Formula & Space group & Case & Functional & Remark & Result \\
\hline
hexagonal GaN & #186 & Mg_i at a perfect screw dislocation on the basal plane, Burgers vector 1/3⟨11-20⟩, line along ⟨11-20⟩, core structure: shuffle set, in the middle of a six-membered ring, one defect per 12.7 Å of line & HSE06 on r²SCAN geometries & not checked against measurements & stable q (core site, EF − EV = Eg/2) 0.00 e; stable q (bulk site, EF − EV = Eg/2) 2 e; (+2/+1) transition level above the bulk valence band maximum for the defect at the dislocation core 1.44 eV; (+1/0) transition level above the bulk valence band maximum for the defect at the dislocation core 1.59 eV \\
gas-phase silylation Ru(EtCp)(dmpd) + SiH4 → Ru(EtCp)(SiH3) + Hdmpd & - & Hdmpd: 2,4-dimethyl-1,3-pentadiene, dmpd: 2,4-dimethylpentadienyl & ωB97X-D3(BJ) & - & ΔS‡ (298 K, 1 bar, singlet path, vs. separated reactants) -149.2 J/(mol K); ΔZPE‡ (singlet, relative to separated reactants) 3.6 kJ/mol \\
SiHN(C(CH3)(NCH3))(CH3)/Ru(10-15) & - & - & optB88-vdW//rev-vdW-DF2 & the same calculation in rev-vdW-DF2 missed its lab check; some starts fell apart, so it may be short-lived & ΔEf [CH4(g)/NH3(g)/SiH4(g)/H2(g) reference] 0.15 eV \\
amorphous Ga2O3 with one O atom replaced by F & - & EF − E_CBM = 0, vs. ½F2 and ½O2 & HSE06 hybrid DFT & a learned potential made the glass; not checked against measurements & standard deviation of the formation energy over sites, charge state +1 0.39 eV; standard deviation of the formation energy over sites, charge state -1 0.35 eV \\
the reaction OC(O)CC(O)CF2O* → CF2C(O)CC(O)O* + O* on Cu(111) & - & - & harmonic transition-state theory on r²SCAN+rVV10//rev-vdW-DF2 & the same calculation in rev-vdW-DF2 missed its lab check on barriers & log10 k_fwd (s⁻¹) at 200 °C -2.6; log10 k_fwd (s⁻¹) at 300 °C 0.1; log10 k_fwd (s⁻¹) at 400 °C 2.1; log10 of the reverse rate constant in s⁻¹ at 300 °C, per site at unit coverages 10.3 \\
H2Se adsorbed on bare Ir(111) & - & coverage 0.98 per nm², intact & vdW-DF2 & the same calculation in r2SCAN+rVV10 missed its lab check; at best metastable, as a reacted form is lower in r2SCAN+rVV10 & adsorption energy (negative if bound) -0.73 eV \\
freestanding (101)-oriented ZrO2 thin film 8 cation layers thick, cut from the ferroelectric orthorhombic Pca2_1 phase & - & P along c, adsorption of 2 OH⁻ on the P+ surface and 2 H⁺ on the P− surface per 37 Å² & one-shot HSE06 on r²SCAN+rVV10 orbitals and geometries & this method missed its lab check; it may have no barrier to the lower form; sensitive to the arrangement of H; only metastable; the k-mesh can miss a band edge & bulk-based ionization potential (IP) of the positive polar face 6.42 eV; ionisation energy from the bulk band edge (polarisation's negative face) 6.18 eV \\
cubic Al3Lu & #221 & Al-on-Lu antisite defect & r²SCAN + dilute-defect thermodynamics & not checked against measurements & E_f,eff (low T, stoichiometric composition) 1.73 eV \\